Calculated properties

the second transition state in the aqueous cleavage of the Si-O bond of Si(NH2)(OH)2-OSiH3 (a cluster model of silicon oxynitride) by H2F3⁻, 3 further explicit waters, etchant at 1 mol/L, associative path; at this point: Si-F forms and H transfer / ωB97M-V/SMD//B3LYP-D4 / Si-O Wiberg bond order (bond to the leaving group) 0.62 / intrinsic atomic orbital charge on the central Si 1.88 e / intrinsic atomic orbital charge on the leaving O -1.04 e / Si-F Wiberg bond order (forming bond) 0.18
SiO2(101) (α-cristobalite, 4.9 single silanols/nm²), band of the Si-O stretch of OH bonded to Si (mixed with the motion of the slab's own bonds; the lower in wavenumber of 2 such; 3 modes per cell) at the reacting site after the step O-SiMe3* + MoO2Cl2 → O-MoO2Cl* + SiMe3Cl (earlier: SiMe3(NMe2) binds at O-H and loses NMe2 as HNMe2), cell area 1.6 nm² / GGA-PBEsol (remark: not checked against measurements; the product may have lower forms; rough, from few k-points) / infrared intensity (per cell, summed over both in-plane directions) 510 km/mol
(111) superlattice composed of the perovskites SrTiO3 and BaZrO3, cation planes alternating 2 then 2, stress-free, P1, a ≤ b ≤ c in pseudocubic axes, single domain at 0 K, constant-strain (clamped) / GGA-PBEsol (remark: the same calculation in r2SCAN+rVV10 missed its lab check; functionals disagree on how polar it is; the cell is polar, so this may be a frozen ferroelectric's response; omits the quantum motion that keeps real SrTiO3 non-polar) / lowest principal static permittivity 117 / middle principal static permittivity 353 / highest principal static permittivity 418
amorphous InGaZnO_x (In/Ga/Zn molar ratio 1/4/1), Ga atom (bonded to 5 O; to 6 O without the defect; 2.41 Å from the defect) at an O vacancy holding one H (charge -1; as H on metal; the missing O was bonded to 3 Ga; nearest metals Ga at 1.5 Å, Ga at 2.1 Å, Ga at 2.4 Å, Ga at 3.7 Å and Ga at 3.8 Å) / r²SCAN (remark: such values missed their lab check; a learned potential made the glass; metals trap two of the electrons, and in HSE06 such forms are almost never as stable as charge +1) / quadrupole coupling C_Q of ⁷¹Ga 17.7 MHz / field-gradient asymmetry η 0.82
AlN(10-10) with all Al on-top sites singly occupied by NH2 and all N on-top sites by H, band of the wag of NH2 bonded to Al (mixed with the rock of NH2 bonded to Al; the higher in wavenumber of 2 such; one mode per cell) at the reacting site after the step N-H* + HfCl4 → N-HfCl3* + HCl, cell area 0.9 nm² / rev-vdW-DF2 (remark: not checked against measurements; the product may have lower forms) / infrared intensity (per cell, field normal to the surface) 1.6 km/mol
rhodium aluminide in Pm-3m, vacancy-mediated Os diffusion, solute Os substituted for Al plus an Al vacancy as the starting pair, whose minimum-energy configuration has Os on the Rh site, rich conditions bounded by the pure elements or by vacancies forming spontaneously, ignoring competing phases / PBEsol on r²SCAN geometries (remark: the same calculation in r2SCAN missed its lab check; an upper bound; diffusion in real samples may be far faster) / activation energy of diffusion with equilibrium vacancies (Rh-rich) 1.93 eV / activation energy of diffusion with equilibrium vacancies (Al-rich) 3.86 eV
vacant O site with 2 N occupying 2 adjacent O sites, near the amorphous SiO2/amorphous InGaZnO4 interface, 1.6 Å from interface 1 on the amorphous SiO2 side / HSE (remark: one site in one model) / net spin moment (charge state +5) 1 μB / largest Hirshfeld spin of one atom, on N (charge state +5) 0.43 μB
reconstructed F-terminated a-Al2O3 surface, recoil ejection of AlF from the surface, outward kick normal to the surface on all of AlF including shared ligands, 3 Al-O and 1 F-Al bonds to the surface, Al 2.74 Å below the highest atom, A = 1.11 nm², T = 0 K / HSE06 on r²SCAN geometries (remark: not checked against measurements; a learned potential made the glass) / frozen-atom removal energy (to take neutral AlF far away with every atom frozen) 12.93 eV